When a Zn atom (bonded to 4 O; 3.41 Å from the defect) at an O vacancy (charge +2; the missing O was bonded to 2 In and 2 Zn; nearest metals In at 2.2 Å, Zn at 2.2 Å, In at 2.3 Å, Zn at 2.8 Å and Zn at 3.4 Å) in In-Zn-O in the amorphous phase (In:Zn at. ratio 1:2) is calculated with r2SCAN meta-GGA (remark: such values missed their lab check; a learned potential made the glass), the zinc-67 quadrupolar coupling C_Q is 11.9 MHz and the quadrupole asymmetry parameter η is 0.55.

When a Zn atom (bonded to 4 O at 1.93 to 2.08 Å) in In-Zn-O in the amorphous phase (In:Zn at. ratio 1:1) (defect-free quenched configuration #7) is calculated with LAK on r²SCAN geometries (remark: such values missed their lab check; a learned potential made the glass), the zinc-67 quadrupolar coupling C_Q is 21.9 MHz.

When a Zn atom (bonded to 4 O; 3.45 Å from the defect) at an O vacancy holding one H (charge +1; as H on metal; the missing O was bonded to 1 Ga and 3 Zn; nearest metals Ga at 1.8 Å, Zn at 2.3 Å, Zn at 2.4 Å, Zn at 2.5 Å and Zn at 3.6 Å) in Ga-Zn-O in the amorphous phase (Ga:Zn at. ratio 1:2) is calculated with HSE06 on r²SCAN geometries (remark: such values missed their lab check; a learned potential made the glass), the zinc-67 quadrupolar coupling C_Q is 3.7 MHz.

We ran r2SCAN meta-GGA on a Zn atom (bonded to 4 O; 3.37 Å from the defect) at interstitial H (charge -1; as a hydroxyl; nearest metals In at 2.6 Å, In at 3.0 Å, In at 3.0 Å, In at 3.3 Å and In at 3.3 Å) in In-Zn-O in the amorphous phase (In:Zn at. ratio 5:1) (remark: such values missed their lab check; a learned potential made the glass; the structure isn't a minimum in HSE06; it may ionize in a larger cell; metals trap two of the electrons, and in HSE06 such forms are almost never as stable as charge +1; includes a lasting rearrangement of the glass) and found that its zinc-67 quadrupolar coupling C_Q is -21.7 MHz and its quadrupole asymmetry parameter η is 0.56.

When a Zn atom (bonded to 4 O; 2.72 Å from the defect) at an O vacancy with one H 3.7 Å away (charge -1; as H on metal; the missing O was bonded to 1 In, 1 Ga and 2 Zn; the metals nearest to the vacant site are Ga at 1.2 Å, Ga at 1.7 Å, Ga at 2.8 Å, Zn at 3.0 Å and In at 3.3 Å) in amorphous InGaZnO4 (cooled at 3 K/ps) is calculated with HSE06 on r²SCAN geometries (remark: such values missed their lab check; a learned potential made the glass; it may ionize in a larger cell; metals trap two of the electrons, and in HSE06 such forms are almost never as stable as charge +1; the sign means little, as η is near 1), the zinc-67 quadrupolar coupling C_Q is 20.1 MHz.

We ran LAK on r²SCAN geometries on a Zn atom (bonded to 4 O; 3.08 Å from the defect) at interstitial H (charge +1; as a hydroxyl; nearest metals Zn at 2.2 Å, Zn at 2.4 Å, Zn at 2.5 Å, Zn at 2.6 Å and Zn at 3.0 Å) in In-Zn-O in the amorphous phase (In:Zn at. ratio 1:5) (remark: such values missed their lab check; a learned potential made the glass; includes a lasting rearrangement of the glass) and found that its zinc-67 quadrupolar coupling C_Q is 23.5 MHz.

When a Zn atom (bonded to 4 O; to 5 O without the defect; 2.52 Å from the defect) at interstitial H (charge -1; as a hydroxyl; nearest metals Zn at 2.5 Å, Zn at 2.5 Å, In at 2.7 Å, Zn at 2.7 Å and Zn at 2.8 Å) in a-InGaZnO (In:Ga:Zn = 1:1:4) is calculated with LAK on r²SCAN geometries (remark: such values missed their lab check; a learned potential made the glass; metals trap two of the electrons, and in HSE06 such forms are almost never as stable as charge +1; includes a lasting rearrangement of the glass), the zinc-67 quadrupolar coupling C_Q is -15.3 MHz.

We ran LAK on r²SCAN geometries on a Zn atom (bonded to 5 O at 1.93 to 2.22 Å) in amorphous In-Zn oxide (In:Zn = 1:3) (defect-free, quenched sample 5) (remark: such values missed their lab check; a learned potential made the glass) and found that its zinc-67 quadrupolar coupling C_Q is 16.2 MHz.